First-principles data

[HSE06] α-Ca3N2: theoretical least direct gap = 2.09 eV [experiment: band gap = 1.55 eV (α, anti-bixbyite)]